Computed values

At the DFT-r2SCAN level, Al at the (11-22)[1-100] symmetric tilt grain boundary in hcp Ru (substituting for Ru 2.3 Å from the boundary plane, one solute atom per 0.95 nm²) (remark: this method missed its lab check) shows a segregation energy relative to a substitutional site in bulk Ru (negative = favorable segregation) of -0.13 eV.